According to GGA-PBEsol, a neutral vacant zinc site (VZn) (site 4 of 4) in Mg$_4$Zn$_4$S$_7$Se [Pm] (32-atom supercell, referenced to the pure elements) (remark: doubtful) has a formation energy of 4.1 eV. According to SevenNet-l3i5 (machine-learned potential), a neutral vacant cobalt site (VCo) in TiCo$_2$Al$_3$ intermetallic [P4/mmm] (24-atom supercell, referenced to the pure elements) has a formation energy of 1.2 eV. At the DFT-LDA level, a neutral S vacancy (site 4 of 4) in MgCd2S2Se [Cm] (36-atom cell, from the pure elements) (remark: doubtful: it includes the strain energy of another functional's geometry) shows a formation energy of 3.4 eV. At the AM05 level, neutral interstitial aluminum ($\mathrm{Al_{i}}$) in In$_2$Al$_4$N$_5$As [P3m1] (48-atom supercell, referenced to the pure elements) (remark: doubtful: it includes the strain energy of another functional's geometry) shows a formation energy of 2.7 eV.